When trigonal Gd3AsS2 (space group P-3m1) is calculated with r²SCAN+rVV10, the bulk modulus is 91 GPa.